{"formula": "C₆H₆CdN₁₀O₂S", "sg": "P-1", "xc": "r2SCAN+rVV10", "elastic modulus c11 [GPa]": 26.1, "elastic modulus c12 [GPa]": 9.7, "elastic modulus c13 [GPa]": 16.0, "elastic modulus c22 [GPa]": 24.9, "elastic modulus c23 [GPa]": 11.2, "elastic modulus c33 [GPa]": 29.3}
{"formula": "BaY₂Si₂O₇F₂", "sg": "P-1", "xc": "r2SCAN", "elastic modulus c24 [GPa]": -10.4, "elastic modulus c25 [GPa]": -3.4, "elastic modulus c26 [GPa]": -21.2, "elastic modulus c34 [GPa]": -4.0, "elastic modulus c35 [GPa]": 6.0, "elastic modulus c36 [GPa]": -1.8}
{"formula": "TiTa₂Sb", "sg": "Ama2", "xc": "r2SCAN", "elastic modulus c11 [GPa]": 293, "elastic modulus c12 [GPa]": 122, "elastic modulus c13 [GPa]": 127, "elastic modulus c22 [GPa]": 242, "elastic modulus c23 [GPa]": 140, "elastic modulus c33 [GPa]": 239}
{"formula": "Cs3Bi2Br6Cl3", "sg": "P-3m1", "xc": "r2SCAN+rVV10", "elastic modulus c11 [GPa]": 29.3, "elastic modulus c12 [GPa]": 11.2, "elastic modulus c13 [GPa]": 11.3, "elastic modulus c33 [GPa]": 30.8, "elastic modulus c44 [GPa]": 8.7, "elastic modulus c14 [GPa]": 0.6}
{"formula": "Zr₄NiGa₃", "sg": "Pmm2", "xc": "r2SCAN", "elastic modulus c11 [GPa]": 161, "elastic modulus c12 [GPa]": 125, "elastic modulus c13 [GPa]": 75.7, "elastic modulus c22 [GPa]": 188, "elastic modulus c23 [GPa]": 78.6, "elastic modulus c33 [GPa]": 246}
{"formula": "C₁₃H₉CdN₅S₅", "sg": "P-1", "xc": "r2SCAN+rVV10", "elastic modulus c44 [GPa]": 4.3, "elastic modulus c55 [GPa]": 5.6, "elastic modulus c66 [GPa]": 5.8, "elastic modulus c14 [GPa]": -0.2, "elastic modulus c15 [GPa]": 0.3, "elastic modulus c16 [GPa]": 0.8}
{"formula": "Na₂YbCdSb₂", "sg": "Pmc2₁", "xc": "r2SCAN+rVV10", "elastic modulus c44 [GPa]": 19.7, "elastic modulus c55 [GPa]": 24.4, "elastic modulus c66 [GPa]": 11.3}
{"formula": "C₁₈H₂₀N₄O₄", "sg": "P1", "xc": "r2SCAN+rVV10", "elastic modulus c44 [GPa]": 4.5, "elastic modulus c55 [GPa]": 3.9, "elastic modulus c66 [GPa]": 9.4, "elastic modulus c14 [GPa]": -0.7, "elastic modulus c15 [GPa]": -2.1, "elastic modulus c16 [GPa]": 0.4}
{"formula": "Sc₈P₃NS₃", "sg": "R-3m", "xc": "r2SCAN", "elastic modulus c11 [GPa]": 187, "elastic modulus c12 [GPa]": 48.1, "elastic modulus c13 [GPa]": 59.2, "elastic modulus c33 [GPa]": 161, "elastic modulus c44 [GPa]": 80.0, "elastic modulus c14 [GPa]": -18.8}
{"formula": "Fe(CO3)2", "sg": "P-3", "xc": "r2SCAN+U+rVV10", "elastic modulus c15 [GPa]": 3.6}
{"formula": "Fe₂Sb₃Se", "sg": "Pm", "xc": "r2SCAN", "elastic modulus c46 [GPa]": -3.2}
{"formula": "ZrMnAu₆", "sg": "C2/m", "xc": "r2SCAN", "elastic modulus c11 [GPa]": 206, "elastic modulus c12 [GPa]": 137, "elastic modulus c13 [GPa]": 105, "elastic modulus c22 [GPa]": 176, "elastic modulus c23 [GPa]": 126, "elastic modulus c33 [GPa]": 212}